Within DFT (PBE), TiMo (Imma) is found to have a DOS within ~0.2 eV of E$_F$ of 1.253 states/eV per atom, a mean Fermi velocity ⟨v$_F$⟩ of 3.253 10⁵ m/s, a Drude plasma energy ħω_p averaged over directions of 5.171 eV and a bulk resistivity × MFP, directional mean of 7.415 10⁻¹⁶ Ω m².